crystal & system & method & remark & result \\
\hline
clean Ru(0001) & reaction Ru(PhEt)(Et-chd) → Ru(PhEt)* + Et-chd* (Ru(PhEt)(Et-chd) = (1-ethyl-1,4-cyclohexadiene)(ethylbenzene)ruthenium), surface cell area 1.01 nm² & optB88-vdW//r²SCAN+rVV10 & r2SCAN+rVV10 missed its lab check on barriers; a higher saddle may lie on the way & transition-state energy relative to the separated reactants -1.82 eV \\
glassy ZrO$_{2}$ & reaction Zr-O + H2O → Zr-OH + H-O of one molecule with one Zr-O bond, one bond chosen as representative, 2.05 Å long, coordination 6 O at the attacked Zr and 3 Zr at the leaving O, angles to the bond at that O 99° and 125° & rev-vdW-DF2 on r²SCAN+rVV10 geometries & barely checked against measurements; a learned potential made the glass; other bonds change too; probably about 0.2 eV too low, to judge by coupled cluster on molecules; the search is unsure in glasses with a metal; the attacked bond doesn't fully break & E$_{TS}$ (vs. free gas + empty glass) 1.93 eV \\